Computed values

compound, space group, functional, result, experiment
CuScS2, "P3m1, #156", r2SCAN, elastic stiffness constant C11 159 GPa; elastic stiffness constant C12 60.0 GPa; elastic stiffness constant C13 55.8 GPa; elastic stiffness constant C33 159 GPa; elastic stiffness constant C44 30.9 GPa; elastic stiffness constant C14 7.7 GPa, -
Na2In2SiS6, "Cc, #9", r2SCAN, elastic stiffness constant C46 0.4 GPa, -
La3PSe6, Cmc21, r²SCAN+rVV10 and r²SCAN, elastic stiffness constant C44 12.2 GPa; elastic stiffness constant C55 9.3 GPa; elastic stiffness constant C66 18.9 GPa, -
BaSrAg2Se2F2, "P4mm, #99", r2SCAN, elastic stiffness constant C11 103 GPa; elastic stiffness constant C12 31.1 GPa; elastic stiffness constant C13 43.0 GPa; elastic stiffness constant C33 66.9 GPa; elastic stiffness constant C44 30.0 GPa; elastic stiffness constant C66 22.6 GPa, -
BaSnGe3O9, "P-6c2, #188", r2SCAN, elastic stiffness constant C11 152 GPa; elastic stiffness constant C12 66.7 GPa; elastic stiffness constant C13 79.5 GPa; elastic stiffness constant C33 186 GPa; elastic stiffness constant C44 40.4 GPa, -
Ta3SBr7, "Cm, #8", r²SCAN+rVV10 and r²SCAN, elastic stiffness constant C11 117 GPa; elastic stiffness constant C12 32.1 GPa; elastic stiffness constant C13 10.8 GPa; elastic stiffness constant C22 116 GPa; elastic stiffness constant C23 10.4 GPa; elastic stiffness constant C33 35.9 GPa, -
LBO (LiB3O5), Pna21, r2SCAN, elastic stiffness constant C11 114 GPa; elastic stiffness constant C12 41.8 GPa; elastic stiffness constant C13 75.8 GPa; elastic stiffness constant C22 192 GPa; elastic stiffness constant C23 74.3 GPa; elastic stiffness constant C33 122 GPa, -
LaMgAuP2, "P3m1, #156", r2SCAN, elastic stiffness constant C11 155 GPa; elastic stiffness constant C12 47.9 GPa; elastic stiffness constant C13 44.1 GPa; elastic stiffness constant C33 129 GPa; elastic stiffness constant C44 30.7 GPa; elastic stiffness constant C14 4.4 GPa, -
KNdGeS4, P21, r²SCAN+rVV10 and r²SCAN, elastic stiffness constant C46 -0.2 GPa, -
SrGa2O4 (strontium gallate), "P21, #4", r2SCAN, elastic stiffness constant C44 44.1 GPa; elastic stiffness constant C55 49.0 GPa; elastic stiffness constant C66 34.9 GPa; elastic stiffness constant C15 8.0 GPa; elastic stiffness constant C25 -3.3 GPa; elastic stiffness constant C35 1.7 GPa, -
HgB4O7 (mercury tetraborate), "Pmn21, #31", r2SCAN, elastic stiffness constant C44 104 GPa; elastic stiffness constant C55 63.4 GPa; elastic stiffness constant C66 44.2 GPa, -
Na2Ca2(CO3)3, "Amm2, #38", r2SCAN, elastic stiffness constant C11 158 GPa; elastic stiffness constant C12 36.5 GPa; elastic stiffness constant C13 40.6 GPa; elastic stiffness constant C22 144 GPa; elastic stiffness constant C23 42.1 GPa; elastic stiffness constant C33 89.3 GPa, -
Zr3Pd4Sb4, "I-42m, #121", r2SCAN, elastic stiffness constant C11 161 GPa; elastic stiffness constant C12 88.1 GPa; elastic stiffness constant C13 86.1 GPa; elastic stiffness constant C33 160 GPa; elastic stiffness constant C44 51.2 GPa; elastic stiffness constant C66 57.2 GPa, -
Hf2Pt2AlBi, I-42d, r2SCAN, elastic stiffness constant C11 214 GPa; elastic stiffness constant C12 107 GPa; elastic stiffness constant C13 103 GPa; elastic stiffness constant C33 214 GPa; elastic stiffness constant C44 72.5 GPa; elastic stiffness constant C66 71.4 GPa, -
defect chalcopyrite mercury gallium telluride, -, r²SCAN+rVV10 and r²SCAN, elastic stiffness constant C11 49.4 GPa; elastic stiffness constant C12 21.7 GPa; elastic stiffness constant C13 28.5 GPa; elastic stiffness constant C33 50.5 GPa; elastic stiffness constant C44 26.9 GPa; elastic stiffness constant C66 23.4 GPa, -
4H-carborundum, -, r2SCAN, elastic stiffness constant C11 527 GPa; elastic stiffness constant C12 110 GPa; elastic stiffness constant C13 51.3 GPa; elastic stiffness constant C33 576 GPa; elastic stiffness constant C44 172 GPa, "C11 = 502 GPa (hexagonal (4H, 6H), single crystal, one value given for both 4H and 6H), C12 = 95 GPa (hexagonal (4H, 6H), single crystal, one value given for both 4H and 6H), C13 = 56 GPa (hexagonal (4H, 6H), single crystal, one value given for both 4H and 6H), C33 = 565 GPa (hexagonal (4H, 6H), single crystal, one value given for both 4H and 6H), C44 = 169 GPa (hexagonal (4H, 6H), single crystal, one value given for both 4H and 6H)"
Cu2ZnSiSe3S, "Cm, #8", r2SCAN, elastic stiffness constant C44 44.0 GPa; elastic stiffness constant C55 45.8 GPa; elastic stiffness constant C66 21.0 GPa; elastic stiffness constant C15 -0.4 GPa; elastic stiffness constant C25 -0.5 GPa; elastic stiffness constant C35 -0.7 GPa, -
ZnInAlSe4, I-4, r²SCAN+rVV10 and r²SCAN, elastic stiffness constant C16 1.5 GPa, -
ZnBeS2, "Pmc21, #26", r2SCAN, elastic stiffness constant C44 42.0 GPa; elastic stiffness constant C55 40.7 GPa; elastic stiffness constant C66 45.9 GPa, -
(H3O)Al(H5O2)F5·2H2O, "Pc, #7", r²SCAN+rVV10 and r²SCAN, elastic stiffness constant C46 -4.3 GPa, -
AgSO3F (silver(I) fluorosulfate), "P21, #4", r2SCAN, elastic stiffness constant C46 -0.2 GPa, -
Cd2Sn2AsP3, "C2, #5", r²SCAN+rVV10 and r²SCAN, elastic stiffness constant C11 104 GPa; elastic stiffness constant C12 52.7 GPa; elastic stiffness constant C13 38.2 GPa; elastic stiffness constant C22 89.3 GPa; elastic stiffness constant C23 52.2 GPa; elastic stiffness constant C33 106 GPa, -
RbBrO3 (rubidium bromate), "R3m, #160", r2SCAN, elastic stiffness constant C11 45.8 GPa; elastic stiffness constant C12 13.9 GPa; elastic stiffness constant C13 14.7 GPa; elastic stiffness constant C33 28.3 GPa; elastic stiffness constant C44 15.5 GPa; elastic stiffness constant C14 -1.5 GPa, -
SnO (stannous oxide), "P212121, #19", r2SCAN, elastic stiffness constant C11 39.2 GPa; elastic stiffness constant C12 13.5 GPa; elastic stiffness constant C13 18.8 GPa; elastic stiffness constant C22 35.0 GPa; elastic stiffness constant C23 20.1 GPa; elastic stiffness constant C33 50.6 GPa, -
CaMg2MoN4, "Pmn21, #31", r2SCAN, elastic stiffness constant C11 197 GPa; elastic stiffness constant C12 115 GPa; elastic stiffness constant C13 95.9 GPa; elastic stiffness constant C22 160 GPa; elastic stiffness constant C23 72.5 GPa; elastic stiffness constant C33 143 GPa, -
Cs2CdV2O6Cl2, Cm, r2SCAN, elastic stiffness constant C44 16.0 GPa; elastic stiffness constant C55 12.8 GPa; elastic stiffness constant C66 18.4 GPa; elastic stiffness constant C15 3.8 GPa; elastic stiffness constant C25 -2.6 GPa; elastic stiffness constant C35 0.5 GPa, -
alpha-beryllium sulphate, -, r2SCAN, elastic stiffness constant C11 88.6 GPa; elastic stiffness constant C12 -22.0 GPa; elastic stiffness constant C13 29.6 GPa; elastic stiffness constant C33 103 GPa; elastic stiffness constant C44 38.9 GPa; elastic stiffness constant C66 34.9 GPa, -
Ba2GeTe4, "Ama2, #40", r²SCAN+rVV10 and r²SCAN, elastic stiffness constant C44 12.5 GPa; elastic stiffness constant C55 12.0 GPa; elastic stiffness constant C66 11.4 GPa, -
HgZnSe2, Cm, r²SCAN+rVV10 and r²SCAN, elastic stiffness constant C46 6.4 GPa, -
BaCu2GeSe4, "P3121, #152", r²SCAN+rVV10 and r²SCAN, elastic stiffness constant C11 88.1 GPa; elastic stiffness constant C12 33.3 GPa; elastic stiffness constant C13 36.8 GPa; elastic stiffness constant C33 93.7 GPa; elastic stiffness constant C44 27.1 GPa; elastic stiffness constant C14 0.5 GPa, -
Ag2In2Se3S, "C2, #5", r²SCAN+rVV10 and r²SCAN, elastic stiffness constant C46 0.2 GPa, -
Zn2Sn2As3P, C2, r²SCAN+rVV10 and r²SCAN, elastic stiffness constant C44 49.5 GPa; elastic stiffness constant C55 33.7 GPa; elastic stiffness constant C66 49.6 GPa; elastic stiffness constant C15 -11.1 GPa; elastic stiffness constant C25 -0.2 GPa; elastic stiffness constant C35 12.5 GPa, -